Computed values

r2SCANh predicts that K2SnBr4 (C2/m) has a computed E_gap of 3.21 eV.

RS-DDH gives α-Bi2SeO5 (-0.8% (100) biaxial strain) a computed min. direct gap of 4.514 eV.